Within ωB97X-D3(BJ), gaseous Mo(iPr)F5 (name: pentafluoro(isopropyl)molybdenum) is found to have a ZPE correction of 2.910 eV.
Within DFT (PBEsol), Ce-doped m-ZrO<sub>2</sub> (P21/c), 6.25 cat% Ce (in-plane lattice fixed to the polar phase's (001) plane at -1% biaxial strain, most stable orientation of this phase, one Zr<sub>30</sub>Ce<sub>2</sub>O<sub>64</sub> special quasirandom structure) (remark: not checked against measurements) is found to have a shortest pseudocubic lattice parameter of 5.026 Å, an intermediate pseudocubic lattice constant of 5.221 Å and a longest pseudocubic lattice constant of 5.353 Å.